Computed values

Formula	Space group	Case	experimental value	Method	Remark	Result
Cs2SnI6	Fm-3m	(111) surface, 13.9 Å film	-	revPBE+D3(BJ)	-	E_vac − E_CBM 5.21 eV
monteponite (cadmium oxide)	-	neutral vacant Cd site (Va_Cd), O-rich environment, 32 atoms per supercell	-	SevenNet-l3i5 (machine-learned potential)	-	energy of formation 0.87 eV
tetragonal FeCo₂Ni₂	I4/mmm, tetragonal	-	-	PET-OMat-S (machine-learned potential)	-	bulk elastic modulus 177 GPa
wurtzite gallium arsenide	-	-	GaAs (zincblende, F-43m): band gap = 1.5 eV	HSE06@PBE	-	calculated band gap 0.75 eV
B20 chromium monosilicide	-	-	-	PBE	-	D(E) averaged from about 0.2 eV below to about 0.2 eV above E_F 1.048 states/eV per atom
tetragonal cobalt(II,III) oxide (Co₃O₄)	I4₁/amd, tetragonal	neutral vacant Co site (Va_Co) (6-fold site), Co-rich environment, 28 atoms per supercell	-	PBE	doubtful: the cells may be in different spin or electronic states, so their differences needn't come from the stated change	energy of formation -0.86 eV
trigonal CoPd	P3̄m1, trigonal	(101̄0) facet, thickness t = 4.5 Å	bulk Pd0.5Co0.5 (alloy): band gap = 0 eV (metallic, no gap)	vdW-DF2	-	calculated band gap 0.00 eV
α-molybdenum disilicide	-	(110) facet, thickness t = 6.8 Å	MoSi2 (I4/mmm): work function = 4.73 eV	PBEsol	-	work function φ 4.27 eV
monoclinic TlBiF₄	P2₁, monoclinic	-	-	PBEsol	-	calculated width of the largest electronic gap close to E_F 3.595 eV; calculated HOMO-LUMO gap 3.595 eV
L12 NbCo₃	-	(111) facet, thickness t = 4.1 Å	-	PBE	-	work function φ 4.62 eV
orthorhombic CsO₃Cl	Pmn2₁, orthorhombic	-	CsO3Cl (R3m): formation enthalpy = -395.8 kJ/mol (single crystal, 298 K)	PW91	doubtful: it includes the strain energy of another functional's geometry	ΔE_f -0.74 eV atom⁻¹
tetragonal Hf₅CN₄	I4/m, tetragonal	neutral H in an interstitial position (Hᵢ), 30-atom cell, chemical potentials of the pure elements	-	PBEsol	doubtful: it includes the strain energy of another functional's geometry	energy of formation 1.31 eV
monoclinic Ge₄NF₄Cl	Cm, monoclinic	-	-	rVV10	-	calculated band gap 2.50 eV
trigonal InGaSb₂	P3m1, trigonal	(112̄0) facet, thickness t = 4.5 Å	-	r2SCAN	-	ionization potential 5.29 eV
Al2Ga2Te2SeS	P3m1	-	-	LDA	doubtful: it includes the strain energy of another functional's geometry	energy relative to the composition-weighted average of Ga₄Te₂SeS and Al₄Te₂SeS in their P3m1 forms 25.26 meV atom⁻¹
tetragonal NiCu	P4/nmm, tetragonal	-	-	MACE-MPA-0 (machine-learned potential)	-	average volume per atom 11.5 Å³/atom
indium monoselenide (InSe)	-	Zn replacing In (Zn_In) in a sheet, substituted fraction x = 1/24	-	HSE06+D3(BJ)	-	total spin moment m_s of the cell 1 μB; highest spin moment of any atom 0.175 μB
trigonal Ga₂SeS	P3m1, trigonal	-	-	PBE+D3(BJ)	-	a-axis length 3.682 angstrom; length of lattice vector c 15.59 angstrom; density 4.545 g cm⁻³; average nearest-neighbor distance ⟨d_NN⟩ 2.408 angstrom; mean interlayer d-spacing 7.795 angstrom
hexagonal TaNbC₂	P6̄m2, hexagonal	neutral Nb-on-Ta antisite (Nb_Ta), 32-atom cell, chemical potentials of the pure elements	-	PBEsol	-	energy of formation 0.00 eV
IrO2	P42/mnm	(100) surface, 6.8 Å film	-	PBE	-	surface energy per unit area 1.89 J/m²
InAg3O2	R-3m	Ni substituting for In, 1 in 4	-	LDA	-	D(E) averaged from about 0.4 eV below to about 0.4 eV above E_F 0.245 states/eV per atom; spin polarization around the Fermi energy -53.94 %; total spin moment m_s of the cell 0.667 μB; highest spin moment of any atom 0.600 μB
CuPt-ordered InAlP₂	-	Si replacing In (Si_In), substituted fraction x = 1/7	-	PBE	-	ΔE_sub 0.79 eV
trigonal EuSnN₂	P3m1, trigonal	(112̄0) facet, thickness t = 3.8 Å	-	PBE	doubtful	D(E) averaged from about 0.2 eV below to about 0.2 eV above E_F 1.147 states/eV per atom; spin polarization around the Fermi energy 77.16 %
WMo3O12	Amm2	-	-	rev-vdW-DF2	-	a-axis length 7.510 angstrom; lattice parameter b 3.773 angstrom; length of lattice vector c 14.37 angstrom; density 5.413 g cm⁻³; average nearest-neighbor distance ⟨d_NN⟩ 1.807 angstrom; mean interlayer d-spacing 7.185 angstrom
rhombohedral NiClI	R3m, rhombohedral	sheet, 1L	-	revPBE	doubtful	E_vac − E_CBM 4.62 eV
anatase-type tin dioxide	-	Nb replacing Sn (Nb_Sn), substituted fraction x = 1/10	-	PBE	-	a-axis length 4.040 angstrom; length of lattice vector c 10.59 angstrom; avg. dopant–NN distance (6 neighbors) 2.018 angstrom; relative change in volume per atom 1.240 %
D024 TiPd3	P63/mmc	(0001) surface, 4.5 Å film	-	PBE	-	surface energy per unit area 1.54 J/m²
MnZrO3	R3c	In substituting for Mn, 1 in 8	-	PBE	-	a-axis length 5.454 angstrom; length of lattice vector c 14.59 angstrom; avg. dopant–NN distance (6 neighbors) 2.407 angstrom; relative change in volume per atom 1.810 %
thortveitite-type indium disilicate	-	(110) facet, thickness t = 10.5 Å	-	PBE	-	ionization potential 7.24 eV
orthorhombic CsKNaScF₆	Pmmm, orthorhombic	-	-	PBE	-	density 3.407 g cm⁻³; average nearest-neighbor distance ⟨d_NN⟩ 2.259 angstrom; a-axis length 4.309 angstrom; lattice parameter b 6.169 angstrom; length of lattice vector c 6.489 angstrom; average nearest-neighbor distance around K (CN = 12) 3.087 angstrom
monoclinic YSc₃InN₅	Cm, monoclinic	neutral vacant N site (Va_N) (next to 4 Sc and 2 Y), 30-atom supercell	-	PBEsol	-	average outward movement of the atoms coordinating the defect site 0.086 angstrom; maximum host-atom displacement 0.127 angstrom
SnGe5Se6	Pm	neutral Se interstitial, 24-atom cell	-	PBEsol	-	maximum host-atom displacement 1.010 angstrom